reaction chain-C6* → CCCCC* + C* on Ni/Si-terminated NiSi(111), chain-C6: a chain of bare carbon atoms by rev-vdW-DF2 (remark: this method missed its lab check; the surface itself rearranges) => forward activation barrier from the adsorbed reactant 1.87 eV
reaction Al(hfac)I* → Al(hfac)* + I* on Al-terminated θ-CuAl2(001), hfac: hexafluoroacetylacetonate by harmonic transition-state theory on RPBE//rev-vdW-DF2 => 200 °C forward rate constant, log10(k/s⁻¹) 6.3, 300 °C forward rate constant, log10(k/s⁻¹) 7.6, 400 °C forward rate constant, log10(k/s⁻¹) 8.4, log10 of the reverse reaction rate per site in s⁻¹ at unit coverages and 300 °C 12.4
the aqueous cleavage of the B-N bond of B(OH)2-NHB(NH2)2 (a cluster model of boron nitride) by HF2⁻, 3 further explicit waters, etchant at 1 mol/L, associative path by ωB97M-V/SMD//B3LYP-D4 (remark: this method missed its lab check; the change with temperature is unreliable) => ΔG‡ at 80 °C (maximum rise in G from the reactants or any prior minimum) 69.5 kJ/mol, common logarithm of the transition-state theory (TST) rate per bond per second in 1 molar etchant at 80 °C 2.6
Mo3Si (Pm-3n, No. 223), 0.2 at.% excess Si by PBEsol + transition-state theory with r2SCAN vibrations (remark: the same calculation in r2SCAN missed its lab check on diffusion in compounds; a lower path may exist) => local Arrhenius slope at 300 °C, as an activation energy, of the net-transport (not tracer) diffusivity of Mo 3.02 eV, lg D of Mo at 100 °C, mass-transport diffusivity rather than tracer diffusivity, D in cm² s⁻¹ -43.6, lg D of Mo at 300 °C, mass-transport diffusivity rather than tracer diffusivity, D in cm² s⁻¹ -29.4, lg D of Mo at 400 °C, mass-transport diffusivity rather than tracer diffusivity, D in cm² s⁻¹ -25.4
Zn-doped monoclinic Hf0.5Zr0.5O2 (P21/c) with Zn on 3.12% of cation sites and charge-compensating vacancies on 1.56% of O sites, stress-free, one quasi-random Zr16Hf15ZnO63 cell by HSE => tr(ε^S)/3 (static, relative) 18.0, smallest principal component of the clamped static dielectric tensor 15.4, ε2^S (static, ε1^S ≤ ε2^S ≤ ε3^S, principal values) 18.7, largest principal low-frequency dielectric constant, clamped (fixed strain) 19.9
gaseous [CuCl]2, name: copper monochloride dimer by B2GP-PLYP-D3(BJ)//ωB97X-D3(BJ) (remark: not checked against measurements) => adiabatic IE 8.88 eV, vertical electron affinity EA_v 0.69 eV, AEA with rearrangement upon electron attachment 1.71 eV, vertical electron detachment energy of the rearranged anion 2.30 eV
perovskite BaTiO3, (001) film at -3% biaxial strain, space group P4mm, pseudocubic axes a ≤ b by GGA-PBEsol (remark: not checked against measurements; the cell is polar, so this may be a frozen ferroelectric's response) => ionic polarization calculated from formal charges 31.7 μC/cm²
unsupported 5-cation-layer (111) slab cleaved from ferroelectric o-HfO2 (Pca21), polar axis c, with 1 H2O taken up on each face and 1 × (H⁺ taken off on the positive face and H⁺ added on the negative face) per 45 Å² cell by LDA on r2SCAN+rVV10 geometries (remark: not checked against measurements; sensitive to the arrangement of H) => E_vac(P+ face) − E_vac(P− face) 0.65 eV
rutile TiO2 with 2 Ti replaced by Y and 1 oxygen vacancy in a supercell of 8 formula units, lowest arrangement found, (101) film clamped to the lattice of MoO2, space group P1, the ideal rutile cell's axes, single domain at 0 K and fixed strain by DFT-LDA (remark: the same calculation in r2SCAN+rVV10 missed its lab check; undoped rutile TiO2 comes out much too soft) => secant permittivity along the film normal between ±1 MV/cm 35.8, induced OOP polarization at 1 MV/cm (dielectrically stiffer sense) 3.07 μC/cm², stored energy density U (E = 1 MV/cm, out of plane, stiffer polarity) 1.52 J/cm³
initially clean Si(100)-p(2×2) with buckled dimers after adsorption of 5.1 Br atoms per nm², removal of one surface atom as SiBr4(g), 1.18 nm² cell by r2SCAN+rVV10 (remark: not checked against measurements; an upper bound) => E_removal (easiest site found, any ligands from the surface) 6.38 eV
melt-quenched amorphous InGaZnO4 (quench rate 3 K/ps), Ga atom (bonded to 4 O; 3.72 Å from the defect) at an O vacancy (charge +2; the missing O was bonded to 3 In; nearest metals In at 2.2 Å, In at 2.3 Å, In at 2.4 Å, Zn at 2.8 Å and Ga at 3.4 Å) by r²SCAN (remark: such values missed their lab check; a learned potential made the glass; includes a lasting rearrangement of the glass) => gallium-71 quadrupolar coupling C_Q -22.3 MHz, electric field gradient asymmetry parameter 0.74
non-crystalline Ga-Zn oxide of metal composition Ga:Zn = 5:1, Zn atom (bonded to 4 O at 1.91 to 2.06 Å), defect-free, quenched sample 2 by LAK on r2SCAN geometries (remark: such values missed their lab check; a learned potential made the glass) => C_Q (e²qQ/h) of ⁶⁷Zn -24.8 MHz
alpha-Al2O3 (R-3c), Mn on Al's site, charge -1, 5 unpaired electrons, no free-carrier scattering, 1e20 defects/cm³, averaged over directions by HSE06 (partly with r2SCAN force constants) + T-matrix and Boltzmann transport (remark: the same calculation in r2SCAN missed its lab check on dopants that give free carriers; leaves out scattering by the defect's spin or reorientation) => phonon thermal conductivity at 300 K with the defect's mass mismatch but unchanged force constants 34.7 W/(m·K)
γ-TiH (P42/mmc, No. 131), r2SCAN structure by r2SCAN + Boltzmann transport with a constant mean free path (remark: this method missed its lab check; the lattice has imaginary phonons at 295 K in one or more functionals; the bands' parts of the mean Hall coefficient nearly cancel, so unequal scattering could change even its sign; so anisotropic that a polycrystal's value can lie far from the mean) => 295 K Hall concentration (unsigned, from the mean Hall coefficient) 37.1 ×10²² cm⁻³, μ_Hall/ℓ (T = 295 K, MFP ℓ in nm) 0.111 cm²/(V s)
bare Ru(0001) slab, tricarbonyl(2,3-dimethylbutadiene)ruthenium adsorbed on a full inhibitor layer of bis(dimethylamino)dimethylsilane (bound by SiMe2(NMe2)2 → SiC6H17N2* + ½ H2; 1.9 per nm²), 1.57 nm² cell by transition-state theory on optB88-vdW//r2SCAN+rVV10 (remark: not checked against measurements; with estimated vibrations) => base-10 logarithm of the rate constant for desorption of the intact molecule in s⁻¹ at 150 °C 11.5, base-10 logarithm of the rate constant for desorption of the intact molecule in s⁻¹ at 250 °C 12.9
amorphous InGaZnO_x (In/Ga/Zn molar ratio 3/1/2), Zn atom (with a share of the trapped electrons; neighbours O at 1.98, 1.99 and 2.04 Å; nearest metal Ga at 2.42 Å; 2.37 Å from the defect) at interstitial H (charge -1; as a hydroxyl; nearest metals Zn at 2.4 Å, Zn at 2.4 Å, Zn at 2.5 Å, In at 2.8 Å and In at 2.9 Å) by r²SCAN (remark: not checked against measurements; a learned potential made the glass; metals trap two of the electrons, and in HSE06 such forms are almost never as stable as charge +1; without the cell's charged background, about 0.2 eV higher per unit of positive charge; with the core hole its sign may differ) => Zn 1s binding energy shift in the initial-state approximation, relative to the Zn mean in the pristine film 0.46 eV, initial-state Zn 1s core-level binding energy shift relative to the same atom in the defect-free structure 0.34 eV
the aqueous cleavage of the Ge-Ge bond of GeH(GeH3)(OH)-GeH3 (a cluster model of germanium) by water, 3 further explicit waters, in pure water, direct path with no adduct by ωB97M-V/SMD//B3LYP-D4 (remark: this method missed its lab check; ωB97M-V's barriers for Ge and SiGe are far above those from measured etch rates) => ΔG‡ at 25 °C (maximum rise in G from the reactants or any prior minimum) 141.8 kJ/mol, log10(k_Eyring/s⁻¹) per bond at 25 °C in pure water -12.0
the reaction cyclo[CH2CH2CHCHCH]* → CpH* + H* on Si-terminated C54-TiSi2(111) by rev-vdW-DF2 => C-H separation at the saddle point for the dissociating bond 1.75 Å, magnitude of the TS imaginary frequency with the slab atoms held fixed 672 1/cm, total net Bader charge of the adsorbed species in the TS geometry -0.59 e, ZPE correction to Ea,fwd -0.18 eV
Mn monomer on Ag(111) by r2SCAN+rVV10 (remark: this method missed its lab check on metal adatoms) => energy of adsorption from the free atom (negative for stable adsorption) -2.017 eV
reaction Ta(CH3NCH2)(N(CH3)2)4* → Ta(N(CH3)2)4* + CH3NCH2* on Al-terminated Al3Ta(110) by optB88-vdW//rev-vdW-DF2 (remark: this method puts whole depositions too far uphill) => reaction energy E_rxn, non-interacting separate adsorbates -0.80 eV
the aqueous reaction NH2OH + Ti(OH)3(NHTi(OH)3) → Ti(OH)3(ONH2) + Ti(OH)3(NH2), undissociated molecules at 1 mol/L in pure water, no explicit solvent by ωB97M-V/C-PCM//B3LYP-D4 (remark: checked against only a few measurements) => ΔrG(25 °C) -106.1 kJ/mol
layer of I adatoms on the Si-terminated (112) surface of tetragonal WSi2, 1.24 nm² cell by rev-vdW-DF2 => work function at an adsorbate density of 4.8 nm⁻² 5.30 eV, mean net charge per adsorbate from Bader analysis, coverage 4.8 per nm² -0.42 e
solid Ga(acac)(Me)2, molecular crystal, space group P-1, 2 formula units per primitive cell, hypothetical packing copied from the In analogue by r2SCAN+rVV10//rev-vdW-DF2 (remark: the same calculation in rev-vdW-DF2 missed its lab check on differences between like compounds; melting and decomposition are ignored) => log10 of the vapor pressure in Pa at -50 °C -2.4, log10 of the vapor pressure in Pa at 0 °C 1.0, log10 of the vapor pressure in Pa at 25 °C 2.3, log10 of the vapor pressure in Pa at 50 °C 3.4, T_sub at a vapor pressure of 1 Torr 295 K
amorphous In-Ga-Zn oxide (In:Ga:Zn = 1:3:2), O atom (bonded to 1 In, 1 Ga and 1 Zn; 3.12 Å from the defect) at an O vacancy holding one H (charge +1; as H on metal; the missing O was bonded to 1 In, 1 Ga and 2 Zn; nearest metals Ga at 1.7 Å, Zn at 2.1 Å, Zn at 2.3 Å, In at 2.8 Å and Ga at 3.5 Å) by r²SCAN (remark: not checked against measurements; a learned potential made the glass; without the cell's charged background, about 0.2 eV higher per unit of positive charge; with the core hole its sign may differ) => O 1s binding energy shift in the initial-state approximation, relative to the O mean in the pristine film 0.31 eV, initial-state O 1s core-level binding energy shift relative to the same atom in the defect-free structure 0.30 eV